Calculated properties

Q: What does r2SCAN give for tetragonal Sc5PtIn4 (P4/mmm, no. 123)?
A: The EFG tensor eigenvalue Vzz for Pt is 6.58 ×10²¹ V/m² and the asymmetry parameter of the electric field gradient at Pt is 0.00.

Task: estimate the r2SCAN result for the 193Ir Mössbauer spectrum of monoclinic La2IrO6 (P2_1/c, no. 14).
Answer: quadrupole splitting ΔEQ of Ir -1.20 mm/s, EFG tensor eigenvalue Vzz for Ir -6.87 ×10²¹ V/m² and asymmetry parameter of the electric field gradient at Ir 0.92

Q: What does r2SCAN + SOC give for tetragonal FeRhPtGa (I-4m2, no. 119)?
A: The mL(Fe) with spins along the c direction is 0.064 μ_B, the mL(Rh) with spins along the c direction is 0.012 μ_B, the mL(Pt) with spins along the c direction is 0.073 μ_B, the mL(Ga) with spins along the c direction is -0.003 μ_B, the Fe orbital moment for magnetization along the a axis is 0.057 μ_B and the Rh orbital moment for magnetization along the a axis is 0.028 μ_B.

Task: estimate the r2SCAN with HSE06 band edges result for Sb on Nb's site in NbSbO4 (Pna21) (in the growth that favours it most) (remark: further charges may be stable).
Answer: defect formation enthalpy with the Fermi energy at midgap 0.10 eV

Q: What does r2SCAN give for tetragonal Hf2AgAu (P4mm, no. 99)?
A: The EFG tensor eigenvalue Vzz for Au is -18.7 ×10²¹ V/m², the asymmetry parameter of the electric field gradient at Au is 0.00, the magnitude of CQ(Au) is 247 MHz and the frequency of the uppermost Au NQR line is 124 MHz.

Q: What does r2SCAN shifted to the HSE06 gap give for Ba2CaF8 (Cm)?
A: The Abbe no. is 9.5.

Task: estimate the r2SCAN result for the 193Ir Mössbauer spectrum of orthorhombic ZrIrIn2 (Cmcm, no. 63).
Answer: quadrupole splitting ΔEQ of Ir 2.85 mm/s, EFG tensor eigenvalue Vzz for Ir 18.4 ×10²¹ V/m² and asymmetry parameter of the electric field gradient at Ir 0.15

Task: estimate the DD-RSH-CAM result for Gd replacing Ag (GdAg) in rhombohedral K3Ag3As2 (R-3m, no. 166) (remark: 4f levels left out).
Answer: transition level ε(+2/+1) measured from the VBM 0.47 eV, transition level ε(+2/+1) measured down from the CBM 1.58 eV, transition level ε(+1/0) measured from the VBM 1.26 eV and transition level ε(+1/0) measured down from the CBM 0.78 eV

Task: estimate the r2SCAN + SOC result for hexagonal CoIr (P-6m2, no. 187).
Answer: E_MCA 4.0 meV per magnetic atom

Task: estimate the r2SCAN with HSE06 band edges result for an O antisite on the P site (OP) in hexagonal Ba3(BO3)P (P6_3/mmc, no. 194).
Answer: classical activation energy for non-radiative capture of a hole by the defect with charge 0 0.11 eV

Q: What does r2SCAN give for tetragonal Zr4IrGa (I422, no. 97)?
A: The magnitude of CQ(Ir) is 81.3 MHz and the frequency of the uppermost Ir NQR line is 40.7 MHz.

Q: What does r2SCAN+rVV10 give for the interface between Bi (0001) and CaF2 (111)?
A: The equilibrium interface separation deq is 2.98 angstrom.